First-principles data

Al$_2$CoTi (P4/mmm) by r2SCAN meta-GGA => optical dielectric constant (real part, 633 nm) 2.2, imaginary part of the dielectric function at 633 nm 17
Ca6Pt3Ag (P21/m) by r2SCAN meta-GGA => Pt 5d orbital occupancy per atom 9.5, DOS-weighted average of E − E$_F$ over occupied Pt 5d states -2.91 eV, Ag 4d orbital occupancy per atom 9.9, DOS-weighted average of E − E$_F$ over occupied Ag 4d states -5.27 eV
Ca2AgTeO6 (P1) by r2SCAN meta-GGA => m$_e$* (DOS) 12 m0, conduction-band effective DOS at room temperature 1.1e+21 cm^-3, energy separation to the next conduction band of the same spin 2.25 eV, effective hole mass 13 m0, hole density-of-states effective mass 14 m0, valence band effective density of states N$_v$ at room temperature 1.4e+21 cm^-3
Pt$_3$RhBa$_8$ (R-3m) by r2SCAN+rVV10 => Ba 5p orbital occupancy per atom 6.0, DOS-weighted average of E − E$_F$ over occupied Ba 5p states -13.97 eV, Rh 4d orbital occupancy per atom 9.1, DOS-weighted average of E − E$_F$ over occupied Rh 4d states -1.60 eV, Pt 5d orbital occupancy per atom 9.5, DOS-weighted average of E − E$_F$ over occupied Pt 5d states -2.89 eV
Zn$_2$Cu$_4$Ni$_3$ (C2/m) by r2SCAN meta-GGA => bulk modulus B 172 GPa
BaAg2Al3 (P6/mmm) by r2SCAN meta-GGA => average volume per atom 21 Å³/atom
C20H12CuN2O4 (P21/c) by r2SCAN+rVV10 => average Bader volume of N 12.5 Å³, average Bader volume of H 6.0 Å³, average Bader volume of Cu 11.1 Å³, average Bader volume of C 10.1 Å³, average Bader volume of O 15.5 Å³
CdPb$_2$SrCl$_8$ (P2/m) by r2SCAN shifted to the HSE06 gap + SOC => long-wavelength refractive index 1.92, high-frequency dielectric constant ε$_∞$ 3.67, real refractive index (589 nm) 1.98, long-wavelength birefringence 0.041, double refraction for 589 nm light 0.044, Abbe number V$_d$ 20
Zn$_3$LaAs$_3$ (Ama2) by r2SCAN meta-GGA => DOS-weighted average of E − E$_{VBM}$ over occupied As 4s states -10.96 eV, As 4p orbital occupancy per atom 4.4, DOS-weighted average of E − E$_{VBM}$ over occupied As 4p states -2.72 eV
In$_3$Ag$_8$Sr$_3$ (C2/m) by r2SCAN meta-GGA => average volume per atom 24 Å³/atom
GaCuBa (P2$_1$3) by r2SCAN meta-GGA => bulk modulus B 46 GPa
C$_{12}$H$_{10}$N$_2$S$_6$ (P-1) by r2SCAN+rVV10 shifted to the HSE06 gap => theoretical blueshift of the absorption onset from the bandgap 0.07 eV, energy at which direct absorption first reaches 10 per micrometre 3.44 eV, α$_{direct}$ at λ = 589 nm 0.00 per μm, ideal solar conversion efficiency of a 0.5 micron thick PV cell without phonon-assisted absorption 19.1 %
C$_{16}$H$_{26}$Cl$_2$CoN$_2$O$_2$ (P-1) by r2SCAN+rVV10 => minimum H–O interatomic distance 0.99 Å, minimum N–H interatomic distance 1.02 Å, minimum H–C interatomic distance 1.08 Å, C–C nearest-neighbor distance 1.39 Å, minimum Co–O interatomic distance 2.09 Å, minimum H–Cl interatomic distance 2.10 Å
Nb3Fe2 (P4/mmm) by r2SCAN + SOC => magnetocrystalline anisotropy constant 0.27 MJ/m³, magnetic anisotropy energy (MAE) 0.066 meV per magnetic atom, magnetic anisotropy field H$_K$ 2.0 T, hardness parameter κ 1.69, theoretical maximum energy product 24 kJ/m³, μ₀M_spin 0.35 T
C15 Ir$_2$Np by r2SCAN meta-GGA => Np magnetic moment 3.59 μ_B, Ir magnetic moment -0.20 μ_B; vs lab value: ordered moment = 0.6 μB (cubic Laves phase (MgCu2 type), for Np, neutron diffraction or Mössbauer)
Cu$_2$YSrBaTlO$_7$ (Pm) by r2SCAN meta-GGA => net magnetization 0.0 μB per atom